Simulation summary

Task: estimate the r2SCAN+rVV10 result for monoclinic AgIrCl₆ [C2].
Answer: hole DOS effective mass 6.9 m_0, 300 K effective density of valence-band states N_V 4.6e+20 per cm³ and ΔE to next VB (same spin) 0.02 eV

Q: What does r2SCAN+U shifted to the HSE06 gap give for tetragonal CsAcMo₂O₇ [P4/mmm]?
A: The refractive index at 589 nm (E ⊥ c) is 2.36 and the refractive index at 589 nm for light polarized along c is 2.33.

Task: estimate the r²SCAN result for hexagonal Hf₆FeZn₂ [P6̄2m].
Answer: Hf 5d contribution to N(E_F) in states per eV per Hf atom 1.18, Fe 3d contribution to N(E_F) in states per eV per Fe atom 0.71 and Zn 3d contribution to N(E_F) in states per eV per Zn atom 0.031

Q: What does r2SCAN shifted to the HSE06 gap give for monoclinic Sr₂NpZrO₆ [C2/m]?
A: The long-wavelength index of refraction is 1.96, the electronic part of the relative permittivity (ε_el) is 3.83, the index of refraction n for 589 nm light is 1.99, the zero-frequency electronic birefringence Δn(0) is 0.020, the birefringence value (Δn) at λ = 589 nm is 0.020 and the V_d is 37.

Q: What does r2SCAN+rVV10 give for monoclinic Ba₂InBiP [P2₁/m]?
A: The barycentre of the filled part of the Bi 6s band referenced to the Fermi energy is -10.99 eV, the number of 6p electrons per bismuth atom in filled states is 4.0, the barycentre of the filled part of the Bi 6p band referenced to the Fermi energy is -2.26 eV, the number of 3p electrons per phosphorus atom in filled states is 4.6 and the barycentre of the filled part of the P 3p band referenced to the Fermi energy is -2.13 eV.

Task: estimate the r²SCAN result for orthorhombic NbNiPd [Cmcm].
Answer: imaginary part of the interband dielectric function at 3 eV 25 and imaginary part of the interband dielectric function at 5 eV 9.9

Task: estimate the r²SCAN result for La3AlC [Pm-3m].
Answer: La 5d contribution to N(E_F) in states per eV per La atom 0.46, La 4f contribution to N(E_F) in states per eV per La atom 0.089, Al 3p contribution to N(E_F) in states per eV per Al atom 0.70 and C 2p contribution to N(E_F) in states per eV per C atom 0.57

Task: estimate the r2SCAN with spin–orbit coupling result for C4H12ClP [P63mc].
Answer: spin splitting of the valence band 15 meV and magnitude of the conduction-band spin splitting 0.00 meV

Q: What does r2SCAN+U give for Mn2VO4 [P1]?
A: The average net Bader charge per Mn atom is 1.57 e, the average net Bader charge per V atom is 2.11 e and the average net Bader charge per O atom is -1.31 e.

Task: estimate the r²SCAN result for ScPt7Si2 [I4/mmm].
Answer: ħω_p 4.06 eV, Fermi velocity v_F (rms) 6.16 ×10⁵ m/s, bulk resistivity × electron mean free path 20.1 ×10⁻¹⁶ Ω m², ħω_p,min 3.36 eV, maximum plasma energy ħω_p 4.37 eV and resistivity–mean free path product along the best axis 17.7 ×10⁻¹⁶ Ω m²

Q: What does r2SCAN+rVV10 give for MgGaBi2 [P4/mmm]?
A: The volume is 26 Å3/atom.

Q: What does r²SCAN give for tetragonal TbCu₂Si₂ [I4/mmm]?
A: The Tb 5d contribution to N(E_F) in states per eV per Tb atom is 0.38, the Cu 3d contribution to N(E_F) in states per eV per Cu atom is 0.083 and the Si 3p contribution to N(E_F) in states per eV per Si atom is 0.23.

Q: What does r²SCAN give for rhombohedral La₆Ru₂IrAu [R3]?
A: The number of 5d electrons per iridium atom in filled states is 8.0, the barycentre of the filled part of the Ir 5d band referenced to the Fermi energy is -2.79 eV, the number of 5d electrons per gold atom in filled states is 9.5 and the barycentre of the filled part of the Au 5d band referenced to the Fermi energy is -5.24 eV.

Q: What does r2SCAN+rVV10 give for monoclinic Cu₂Sb₂S₅ [C2/m]?
A: The optical dielectric constant (real part, 633 nm) is 7.7 and the imaginary permittivity ε″ at 633 nm is 5.1.

Q: What does r²SCAN give for SrMgCr2O8 [P-3m1]?
A: The B/G is 2.63, the longitudinal wave velocity is 5.64 km/s, the transverse sound velocity is 2.83 km/s, the Debye velocity is 3.18 km/s, the θ_Debye is 388 K and the minimal lattice thermal conductivity (k_min) is 1.1 W/(m K).

Q: What does r²SCAN give for cubic Ru₂AlSb [Fm3̄m]?
A: The imaginary part of the interband dielectric function at 0.5 eV is 70, the imaginary part of the interband dielectric function at 0.75 eV is 26, the imaginary part of the interband dielectric function at 1 eV is 20, the imaginary part of the interband dielectric function at 1.25 eV is 19, the imaginary part of the interband dielectric function at 1.5 eV is 16 and the imaginary part of the interband dielectric function at 2 eV is 15.

Task: estimate the r2SCAN+rVV10 result for orthorhombic FrK₃Se₂ [Pmc2₁].
Answer: average volume of francium atoms by Bader partitioning 43.9 Å3, average volume of potassium atoms by Bader partitioning 23.7 Å3 and average volume of selenium atoms by Bader partitioning 51.1 Å3

Task: estimate the r2SCAN+U result for monoclinic Ba₂CoPdO₆ [C2/m].
Answer: volume 13 Å3/atom

Task: estimate the r²SCAN result for tetragonal Ta₂Co₂InSb [I4̄2d].
Answer: nearest-neighbour Co–Sb distance 2.52 Å, nearest-neighbour Ta–Co distance 2.54 Å and nearest-neighbour Co–In distance 2.60 Å

Task: estimate the r²SCAN result for Sc8Ge3PSe4 [R-3m].
Answer: imaginary part of the interband dielectric function at 0.5 eV 2.3, imaginary part of the interband dielectric function at 0.75 eV 6.6, imaginary part of the interband dielectric function at 1 eV 8.3, imaginary part of the interband dielectric function at 1.25 eV 13, imaginary part of the interband dielectric function at 1.5 eV 15 and imaginary part of the interband dielectric function at 2 eV 14

Task: estimate the r2SCAN+U result for Li6FeBr8 [I4/mmm].
Answer: average spin moment per Fe atom including induced moments 4 μ_B

Q: What does r²SCAN give for orthorhombic La₃Au₉Sn₂ [Immm]?
A: The number of 5s electrons per tin atom in filled states is 1.6, the barycentre of the filled part of the Sn 5s band referenced to the Fermi energy is -7.50 eV, the number of 5p electrons per tin atom in filled states is 2.9 and the barycentre of the filled part of the Sn 5p band referenced to the Fermi energy is -3.48 eV.

Task: estimate the r2SCAN+rVV10 result for tetragonal Ag₂CdSnTe₄ [I4̄2m].
Answer: average net Bader charge per Ag atom 0.13 e, average net Bader charge per Cd atom 0.60 e, average net Bader charge per Sn atom 0.82 e and average net Bader charge per Te atom -0.42 e

Task: estimate the r2SCAN with spin–orbit coupling result for K2TlInI4 [P2/m].
Answer: r2SCAN+SOC band gap 2.73 eV